| Compound | Space group | Case | Theory | Result |
|---|---|---|---|---|
| silver copper sulfide | #63 | - | DFT-r2SCAN | largest component of the Pockels tensor 0.00 pm/V; maximum electro-optic figure of merit n³r 0.00 pm/V; maximum n³r/ε with ε along the applied field 0.00 pm/V |
| Al₂GeO₅ | #63 | holes | r2SCAN with spin–orbit coupling | S (600 K, doping 1e+18 cm⁻³) 824 μV/K; S (600 K, doping 1e+19 cm⁻³) 626 μV/K; S (600 K, doping 1e+20 cm⁻³) 429 μV/K; S (600 K, doping 1e+21 cm⁻³) 241 μV/K |